Computed values

gas-phase ion-pair formation e⁻ + PMe2Ph → PMe2⁺ + Ph⁻ + e⁻; r2SCAN-D4//ωB97X-D3(BJ) (remark: not checked against measurements); thermochemical threshold at 0 K: 10.46 eV
gas-phase dissociative electron attachment e⁻ + SiMe2(OEt) → SiMe2 + OEt⁻; B2GP-PLYP-D3(BJ)//ωB97X-D3(BJ) (remark: not checked against measurements); thermochemical threshold at 0 K: 2.22 eV
polar dissociation of Si2Cl6(g) to SiCl3⁺ + SiCl3⁻ by electron collision; CCSD(T)//ωB97X-D3(BJ) (remark: not checked against measurements); thermochemical threshold at 0 K: 8.28 eV
electron-attachment-induced fragmentation of vapor-phase OsBr3 into OsBr2⁻ and neutral Br; r2SCAN-D4//ωB97X-D3(BJ) (remark: not checked against measurements); thermochemical threshold at 0 K: 0.19 eV